- Tl$_2$Cu$_2$SnTe$_4$ (space group #42): DFT (r2SCAN) (remark: no self-trapped carrier was found) energy gain upon hole self-trapping 0.00 eV
- Pd$_{13}$B$_2$ (space group #2), (03$\bar{2}$) facet: RPBE E$_{surf}$ 1.3 J/m2
- SrCu$_2$Al$_3$ (space group #191), (0001) facet: DFT (r2SCAN) (remark: on the SrCu2 side of (0001), O next to Sr, H to Cu and Sr) E$_a$(H$_2$O* dissociation, r2SCAN) 0.52 eV, energy of the H$_2$O dissociation transition state with the r2SCAN functional -0.183 eV
- Sc2HfN3 (space group Immm), (103) surface: DFT (r2SCAN) electron work function 2.0 eV
- Cd$_2$Ge$_2$SbAs$_3$ (space group #5): r²SCAN+rVV10 calculated band gap 0.0 eV
- B-Ta2O5 (space group C2/c): r²SCAN+rVV10 shear modulus of elasticity 79 GPa, tensile modulus 199 GPa; vs experiment: Ta2O5 (phase not stated): shear modulus 58 GPa (effective C44 of textured sputtered film, surface acoustic waves), Young's modulus 119 GPa (film, e-beam deposited on Co-Cr substrate)
- Fe$_7$Ni$_5$ (space group #123): DFT (r2SCAN) magnetic moment 1.9 μB/atom
- Zr$_3$AlC (space group #63), (010) facet, slab: large: BEEF-vdW, on RPBE's structures BEEF-vdW adsorption energy of N$_2$ -2.45 eV
- Cu$_9$Al$_{27}$As$_{18}$TeSe$_{17}$ (space group #25): r²SCANh calculated band gap 1.9 eV
- NaLiBi (space group #59): r²SCAN+rVV10 magnetic moment 0.0 μB/atom
- S12A7 (Sr$_{12}$Al$_{14}$O$_{33}$) (space group #82), H at an interstitial site ($\mathrm{H_{i}}$): the study of a defect (r²SCAN, against HSE06's band edges) mid-gap defect formation energy in the most favourable chemical-potential limit -1.11 eV
- Pd$_3$Al$_2$ (space group #139), (110) facet: DFT (r2SCAN) electron work function 4.8 eV